{"compound": "Rb₂OsO₂F₄", "space_group": "C2/m", "method": "r2SCAN0", "calculated HOMO-LUMO energy gap ΔE_HL [eV]": 4.244}
{"compound": "La₂ScTe₂S₂", "space_group": "I4/mmm", "system": "(100) slab, 7.2 Å slab", "method": "DFT (r2SCAN)", "D(E) averaged from about 0.2 eV below to about 0.2 eV above E_F [states/eV per atom]": 0.491}
{"compound": "Ti₂SnN", "space_group": "P6₃/mmc", "system": "neutral N vacancy (VN), supercell of 32 atoms", "method": "r2SCAN+SOC", "D(E) averaged from about 0.4 eV below to about 0.4 eV above E_F [states/eV per atom]": 0.650}
{"compound": "Te₂O₃F₂", "space_group": "P-1", "system": "Se incorporated on the O sublattice (SeO) (site 3 of 3), 1/12 substitution", "method": "rVV10", "substitution energy [eV]": 3.17}
{"compound": "HfZrMoN3", "space_group": "P63mc", "system": "W substituting for Mo, 1 in 8", "method": "DFT (PBEsol)", "D(E) averaged from about 0.4 eV below to about 0.4 eV above E_F [states/eV per atom]": 0.444}
{"compound": "Ru₅Ni₃", "space_group": "P3m1", "system": "Cu incorporated on the Ru sublattice (CuRu) (site 2 of 5), doped with 20% copper", "method": "r2SCAN-L", "remark": "doubtful: the cells may be in different spin or electronic states, so their differences needn't come from the stated change", "D(E) averaged from about 0.4 eV below to about 0.4 eV above E_F [states/eV per atom]": 1.223}
{"compound": "Ca₂Pt₃AlGe₄", "space_group": "P-4m2", "system": "neutral Pt vacancy (VPt) (8-fold site), 30-site supercell, all Δμ = 0 relative to the elemental phases", "method": "hybrid DFT (HSE06)", "remark": "doubtful: it includes the strain energy of another functional's geometry", "energy of formation [eV]": 2.23}
{"compound": "HCrO₂", "space_group": "Cc", "system": "neutral O vacancy (VO) (site 2 of 2), supercell of 32 atoms", "method": "DD-r2SCANH", "calculated maximum bandgap in the neighbourhood of the Fermi energy [eV]": 2.143, "calculated HOMO-LUMO energy gap ΔE_HL [eV]": 2.143, "net spin magnetisation per cell [μB]": 0.000, "largest on-site spin moment [μB]": 3.339, "expt.": "HCrO2 (phase not stated): optical gap 3.0 eV (n-type inner layer of passive film on Cr, pH 8.5 buffer, photocurrent spectroscopy)"}
{"compound": "CsAuSe₃", "space_group": "C2/c", "system": "(001) slab, 3.5 Å slab", "method": "DFT (PBEsol)", "E_surf [J m-2]": 0.14}
{"compound": "Pb₅ZnS₅Te", "space_group": "P1", "system": "neutral Pb vacancy (VPb) (next to 3 S), supercell of 24 atoms", "method": "DFT (r2SCAN)", "mean outward NN displacement Δr around the defect [angstrom]": 0.186, "maximum displacement of a host atom from its unrelaxed position [angstrom]": 0.415}
{"compound": "SrCo₂Ga₂", "space_group": "I4/mmm", "system": "neutral Co antisite on the Ga site (CoGa), 25-site supercell, all Δμ = 0 relative to the elemental phases", "method": "DFT (r2SCAN)", "energy of formation [eV]": 1.06}
{"compound": "Ti₂Rh", "space_group": "I4/mmm", "system": "(001) slab, 9.7 Å slab", "method": "DFT (r2SCAN)", "E_surf [J m-2]": 2.82}
{"compound": "Ta5NbSi4", "space_group": "P4/m", "method": "DFT (r2SCAN)", "transverse acoustic velocity v_T in polycrystalline form [km s⁻¹]": 3.252, "Debye temperature (elastic) [K]": 429.9}
{"compound": "PtAg2", "space_group": "P2/m", "system": "(100) surface, 6.9 Å film", "method": "DFT (PBEsol)", "WF [eV]": 4.94}
{"compound": "Ti₃MoCu₂", "space_group": "P4/mmm", "method": "DFT (PBEsol)", "C33 [GPa]": 181.4, "C44 [GPa]": 52.01, "Voigt-Reuss-Hill Poisson ratio ν_VRH": 0.360, "v_L (polycrystal) [km s⁻¹]": 5.532, "transverse acoustic velocity v_T in polycrystalline form [km s⁻¹]": 2.587, "Debye temperature (elastic) [K]": 355.9}
{"compound": "W₃MoSSe₇", "space_group": "Pm", "system": "neutral Se vacancy (VSe) (site 4 of 7), 24-site supercell, all Δμ = 0 relative to the elemental phases", "method": "rVV10", "energy of formation [eV]": 2.97}